Simulation summary

Compound  Symmetry  System  Theory  Theoretical energy band gap [eV]
Ni₂Y₂Te  P-6m2, no. 187  +2% (0001) biaxial strain  HSE06 hybrid DFT  0.00
Ti₃Se₃S₂Te  P1, no. 1  -  MVS  0.00
YRuIn5  P4/mmm  -  HSE06 hybrid DFT  0.00
BaMgAg2Al  Imm2  -  HSE06 hybrid DFT  0.00